Computed values

Task: estimate the ωB97M-V//PBE0-D3(BJ) result for the gas-phase reaction Ni(PF3)4 → Ni(PF3)3 + PF3 (remark: this method missed its lab check).
Answer: heat of reaction, ΔH, at 298 K 140.4 kJ/mol

Q: What does rev-vdW-DF2//r²SCAN+rVV10 give for the etch step (*O)3Si(CH3) + H2O(g) → (*O)3Si(OH) + CH4(g) (H2O replacing CH3) on amorphous SiO2 with 4.1 Si-CH3 per nm² (at the Si that starts bonded to O at 1.62, O at 1.64, O at 1.67 and C at 1.85 Å, whose 1.85 Å bond breaks, 1.45 nm² cell) (remark: not checked against measurements; one patch of a glass that a learned potential made; one site of one small amorphous model)?
A: The adsorption energy of the pre-reaction complex (negative if exothermic) is -0.33 eV.

Task: estimate the r²SCAN+rVV10 result for the reaction Si-O + H2O → Si-OH + H-O of one molecule with one Si-O bond in amorphous phase of MgSiO3 (lowest found in a search over such bonds) (remark: this method missed its lab check on reaction energies; a learned potential made the glass; the search is unsure in glasses with a metal).
Answer: net reaction energy E_rxn (reference: molecule in vacuum and empty glass matrix, negative values favorable) -0.96 eV

Q: What does PBEsol give for the band of the bend of GeH bonded to three Ge (2 modes per cell) at the reacting site before the step PH3(g) → PH2* + H* (at two bonded surface atoms (bare Ge and bare Ge)) on otherwise H-saturated Ge(110) surface (1.4 nm² cell)?
A: The intensity-weighted band centre (harmonic) is 545 1/cm.

Task: estimate the RPBE//rev-vdW-DF2 result for the reaction Ni(CH2CHCH2)(Cp)* + H* → Ni(Cp)* + CH3CHCH2* on Ni(111) (remark: the path may rise further; a much lower path may exist; only an estimate, as no saddle converged).
Answer: reaction barrier referenced to the separately adsorbed reactants 1.05 eV

Q: What does PBEsol on r²SCAN+rVV10 geometries give for a free-standing (001) film of 6 cation layers cut from polar orthorhombic (Pca21) Hf0.5Zr0.5O2 (polar axis c, Hf and Zr in alternate planes, with 2 × (F⁻ added on the positive face and O replaced by F on the negative face) per 26 Å² cell, faces named by its polarization as cut) (remark: not checked against measurements; the film left that phase as it relaxed, and what it became depends on the search; rough, as the bare film leaves this phase)?
A: The formation energy per surface charge pair from the bare film and HF, with H2O as byproduct (negative values are favorable) is -2.874 eV.

Q: What does vdW-DF2 give for tricarbonyl(1,3-cyclohexadiene)ruthenium adsorbed on Mo(110), with half a layer of O in threefold hollows (2×1) (coverage 0.89 per nm², intact) (remark: not checked against measurements; at best metastable, as a reacted form is lower in r2SCAN+rVV10)?
A: The adsorbate binding energy Eb (more negative = stronger binding) is -0.18 eV.

Q: What does r²SCAN ΔSCF on r²SCAN+rVV10 geometries give for a C atom (in C4H13N2Si; bonded to 3 H and N; C-N 1.49 Å; one of 3 alike) of reacted SiH(NMe2)3 (split into C4H13N2Si (on Si) and C2H6N (on Si)) on bare Si(100) slab with p(2×2) dimer buckling (coverage 0.85 per nm²) (remark: its lab check passed, but had no case like this; other products may be lower)?
A: The C 1s BE (vs. E_vac of the adsorbate-free surface, one-point calibration to experiment) is 291.47 eV.

Q: What does RPBE//rev-vdW-DF2 give for the reaction CoCp(CO)2(g) + SiHCl3(g) + 3/2 H2(g) → CoSi(s) + CpH(g) + 2 CO(g) + 3 HCl(g) (remark: this method missed its lab check, putting depositions too far uphill)?
A: The reaction energy (electronic) is 2.52 eV, the Gibbs reaction energy at 200 °C, all gases at 1 bar each is 0.73 eV, the Gibbs reaction energy at 300 °C, all gases at 1 bar each is 0.37 eV and the Gibbs reaction energy at 400 °C, all gases at 1 bar each is 0.02 eV.

Task: estimate the r²SCAN+rVV10 result for the reaction Si-F + HF → Si-F + HF of one molecule with one Si-F bond in fluorosilicate glass (SiOF) with 7% F (modelled as Si36F8O68) (at one 1.58 Å bond picked as typical, with the attacked Si bonded to F at 1.58, O at 1.60, O at 1.60 and O at 1.61 Å, and the leaving F to 1 Si, with the molecule beside it, before it reacts) (remark: the glass is a bond-switching model).
Answer: attacked-Si Bader charge 3.28 e, QTAIM charge of the leaving F atom -0.85 e, Bader charge on the F atom of the molecule -0.79 e and partial charge (Bader) on the transferred H 0.76 e

Task: estimate the r²SCAN+rVV10 result for a surface Ir atom (bonded to 2 H and 9 Ir; 0.1 Å above the adsorbate-free surface's top heavy atom) beside reacted H2 (split into 2 × H (on Ir)) on bare Ir(111) (coverage 0.98 per nm²) (remark: other products may be lower).
Answer: shortest Ir–H bond length 1.86 Å, largest bonded Ir–H distance 1.87 Å, smallest bond length d(Ir–Ir) 2.70 Å and maximum Ir–Ir bond length 2.80 Å

Task: estimate the B3LYP-D4/C-PCM result for Zn-O bond cleavage in Zn(OH)(H2O)2-OZn(OH)(H2O)2 (a cluster model for In, Ga, Zn or Sn oxides such as IGZO or ITO) by aqueous HF (3 further explicit waters, etchant at 1 mol/L, a path on which the metal first binds the new group) (remark: this method missed its lab check; the metal has fewer neighbors than in many solids, so may react far more easily than its film; the metal may hold too few waters; ωB97M-V's barriers on metals are below measured ones; forms with a further bridge, which can be much lower, were left out).
Answer: Gibbs free energy rise ΔG (25 °C, between the two barrier-defining points of ωB97M-V) 46.8 kJ/mol

Q: What does PBEsol give for In_6 cluster supported on a WSe2 monolayer (lowest form found, unreacted with the surface) (remark: the same calculation in r2SCAN+rVV10 missed its lab check; a larger cell may hold a lower, longer shape)?
A: The adatom detachment energy (one atom, final state an isolated adatom) is 1.45 eV.

Task: estimate the B2GP-PLYP-D3(BJ)//ωB97X-D3(BJ) result for gaseous MoF2⁻ (sextet, anion of: molybdenum difluoride) (remark: a ground state's spin is unsure).
Answer: electronic energy difference E(quartet) − E(sextet) 0.28 eV

Q: What does r²SCAN give for an O atom (bonded to 1 Ga and 2 Zn; to 1 Ga and 3 Zn without the defect; 1.74 Å from the defect) at an O vacancy holding two H (charge +2; as one H on metal and a hydroxyl; the missing O was bonded to 2 Ga and 2 Zn; nearest metals Ga at 1.8 Å, Zn at 2.2 Å, Ga at 2.3 Å, Zn at 2.5 Å and Ga at 3.2 Å) in amorphous oxide of Ga and Zn in the atomic ratio 5:1 (remark: such values missed their lab check; a learned potential made the glass; the sign means little, as η is near 1)?
A: The ¹⁷O C_Q is -2.85 MHz and the EFG asymmetry parameter η is 0.96.

Q: What does RPBE//rev-vdW-DF2 give for Al(CH3CH(CH2)CH3)2(EtCp) adsorbed on Al/Ni-terminated NiAl(110) (remark: the same calculation in rev-vdW-DF2 missed its lab check; some starts fell apart, so it may be short-lived)?
A: The adsorption energy ΔE_ads (exothermic negative) is 0.87 eV and the reaction energy of formation from solid aluminum, gaseous CH4 and gaseous H2 is 15.35 eV.

Task: estimate the LC-ωPBE-D3(BJ)/SMD//B3LYP-D4 result for the silicon nitride wet-etch step in which H2O cleaves the Si-N bond of the model cluster Si(NHSiH3)2(OH)-NHSiH3 in aqueous solution (3 further explicit waters, in pure water, an alternative to the lowest path found, associative path) (remark: this method missed its lab check; ωB97M-V's Si-N barriers are far below those from measured etch rates).
Answer: free energy of activation ΔG_act (25 °C, max. rise from reactants or any prior minimum) 105.4 kJ/mol

Q: What does PBEsol give for TiN (space group Fm-3m) (in shear on (001) along [110], other stresses relaxed)?
A: The τ_true at shear strain γ = 21% is 32.4 GPa, the τ_true at shear strain γ = 24.5% is 35.2 GPa, the τ_true at shear strain γ = 28% is 36.3 GPa, the τ_true at shear strain γ = 31.5% is 35.8 GPa and the τ_true at shear strain γ = 35% is 33.6 GPa.

Q: What does LAK on r²SCAN geometries give for an O atom (bonded to 2 In and 1 Zn; 3.20 Å from the defect) at an O vacancy (charge +2; the missing O was bonded to 3 In and 1 Ga; nearest metals Ga at 2.1 Å, In at 2.3 Å, In at 2.6 Å, In at 2.6 Å and Ga at 3.3 Å) in reduced-density amorphous InGaZnO4 (ρ = 5.53 g cm⁻³) (remark: such values missed their lab check; a learned potential made the glass; includes a lasting rearrangement of the glass)?
A: The ¹⁷O C_Q is 4.47 MHz.

Q: What does r²SCAN+rVV10 give for cation-codoped polar orthorhombic ZrO2 containing Al (6.25% of cation sites) and Ta (6.25% of cation sites) ((001) film at 0% biaxial strain, one quasi-random Zr28Al2Ta2O64 cell)?
A: The Q_Bader(Al), mean is 2.60 e, the Q_Bader(Zr), mean is 2.69 e, the Q_Bader(Ta), mean is 3.04 e and the Q_Bader(O), mean is -1.35 e.

Task: estimate the transition-state theory on optB88-vdW//r²SCAN+rVV10 (no better than guessing on published processes) result for the initial uptake of RuO4 after the inhibitor benzotriazole (100 Pa; a full layer wherever it stays) on bare Cu(111) versus methylated amorphous SiO2 (a model of SiOCH), with 2.8 Si-CH3 and 1.4 OH per nm² (precursor at 10 Pa) (remark: r2SCAN+rVV10 missed its lab check on sticking probabilities; first steps on ideal surfaces, not a film's selectivity; one patch of a glass that a learned potential made; the slab may have a lower form; this approach missed its lab check on selectivity; uptake on Cu(111) is rough; uptake on SiOCH may be too low).
Answer: log10 of the uptake selectivity for Cu(111) over SiOCH (ratio of rates) at 150 °C 6.9, log10 of the uptake selectivity for Cu(111) over SiOCH (ratio of rates) at 250 °C 5.7 and log10 of the uptake selectivity for Cu(111) over SiOCH (ratio of rates) at 350 °C 4.9

Q: What does r²SCAN+rVV10 give for polar orthorhombic (Pca21) ZrO2 with Co on 6.25% of the cation sites and compensating vacancies on 3.12% of the O sites (stress-free, one quasi-random Zr30Co2O62 cell)?
A: The ⟨Z*⟩ of Co is 2.29 e, the ⟨Z*⟩ of Zr is 5.33 e and the ⟨Z*⟩ of O is -2.66 e.

Task: estimate the r²SCAN result for the (30-32) boundary between twin-related grains of WC in the WC crystal structure.
Answer: radius of the largest interstitial hole, to the nearest nucleus 1.96 Å

Task: estimate the ωB97M-V/SMD//B3LYP-D4 result for the breaking of the silicon-silicon bond in Si(SiH3)2(OH)-SiH3 (a molecular model of silicon) by HCl under aqueous conditions (3 further explicit waters, etchant at 1 mol/L, its parts already together, direct path with no adduct) (remark: this method missed its lab check).
Answer: contribution of the gas-phase electronic energy to Δ‡G at T = 25 °C 47.8 kJ/mol, ΔΔG‡_solv (continuum model, 25 °C) 22.0 kJ/mol, ZPE part of the Gibbs barrier (25 °C) 1.0 kJ/mol, thermal enthalpy contribution to the Gibbs free energy of activation at 25 °C 3.1 kJ/mol and entropy term (-TΔS) of the free energy barrier at 25 °C 46.4 kJ/mol

Task: estimate the ωB97M-V/SMD//B3LYP-D4 with 12 explicit outer waters result for the aqueous equilibrium [Ca(H2O)8]²⁺ + C5H7O2⁻ ⇌ [Ca(C5H7O2)(H2O)5]⁺ + 3 H2O (ligand, in any protonation state: acetylacetonate) (remark: this method missed its lab check; the method's mean absolute error on like measurements is 1.8 log units).
Answer: log10 of the stability constant at 25 °C 6.2 and standard reaction Gibbs energy at 25 °C -35.5 kJ/mol

Task: estimate the LAK on r²SCAN geometries result for an O atom (neighbours Ga at 1.84 Å (which has 4 O), Zn at 1.88 Å (4 O), Ga at 1.91 Å (5 O); 3.22 Å from the defect) at interstitial H (charge -1; as H on metal; nearest metals Zn at 1.9 Å, In at 1.9 Å, Ga at 2.6 Å, In at 2.8 Å and Zn at 2.8 Å) in amorphous In-Ga-Zn oxide (In:Ga:Zn = 1:3:2) (remark: such values missed their lab check; a learned potential made the glass; usually not the lowest form at this charge; includes a lasting rearrangement of the glass).
Answer: ¹⁷O C_Q 4.83 MHz and EFG asymmetry parameter η 0.53

Task: estimate the dielectric-dependent range-separated hybrid r²SCAN result for Ag on S's site in free-standing monolayer 2H-WS2 (remark: such values missed their lab check).
Answer: E(+/0) - E_VBM 1.23 eV, E_CBM - E(+/0) 1.70 eV, (+1/0) charge transition level relative to the vacuum level -5.20 eV, E(0/-) - E_VBM 2.32 eV, E_CBM - E(0/-) 0.61 eV and (0/-1) charge transition level relative to the vacuum level -4.12 eV

Q: What does r²SCAN give for polar orthorhombic (Pca21) ZrO2 with Mg on 6.25% of the cation sites and compensating vacancies on 3.12% of the O sites ((001) film at 0% biaxial strain, one quasi-random Zr30Mg2O62 cell) (remark: not checked against measurements)?
A: The mean optical dielectric constant is 4.87.

Q: What does HSE06 on r²SCAN geometries give for an O atom (bonded to 2 In and 2 Zn; 2.92 Å from the defect) at an O vacancy holding one H (charge +1; as H on metal; the missing O was bonded to 2 In and 2 Zn; nearest metals In at 1.9 Å, Zn at 1.9 Å, In at 2.4 Å, Zn at 2.4 Å and Zn at 3.7 Å) in a-In–Ga–Zn–O with cation ratio In:Ga:Zn = 2:1:3 (remark: such values missed their lab check; a learned potential made the glass)?
A: The ¹⁷O C_Q is -3.63 MHz.

Task: estimate the r²SCAN+rVV10 result for Ce-doped tetragonal Hf0.5Zr0.5O2 (P42/nmc) with 12.5% of the cation sites substituted (clamped to the polar phase's (001) plane at -2% biaxial strain, in its own lowest orientation, one quasi-random Hf14Zr14Ce4O64 cell) (remark: not checked against measurements).
Answer: shortest axis of the pseudocubic unit cell 4.991 Å, intermediate pseudocubic lattice parameter 5.183 Å and longest pseudocubic lattice constant 5.241 Å

Task: estimate the scalar-relativistic LDA result for a free pair of neutral silicon and argon atoms (lowest electronic state found, classical scattering by the repulsive part of the potential, by centre-of-mass energy) (remark: not checked against measurements).
Answer: momentum-transfer cross section at 100 eV 3.31 Å², momentum-transfer cross section at 300 eV 1.75 Å², momentum-transfer cross section at 1000 eV 0.761 Å² and momentum-transfer cross section at 3000 eV 0.321 Å²

Task: estimate the optB88-vdW//r²SCAN+rVV10 result for the reaction SiH2(NEt2)2 → C8H21N2Si* + H* (by C-H scission; SiH2(NEt2)2 = bis(diethylamino)silane) at a full inhibitor layer of (dimethylamino)trimethylsilane (bound by SiMe3(NMe2) → SiC5H14N* + ½ H2; 1.9 per nm²) on Ru(0001) (clean surface) (1.57 nm² cell) (remark: not checked against measurements; the inhibitors move aside, over an unknown barrier).
Answer: reaction energy from the separated reactants to the adsorbed products -0.51 eV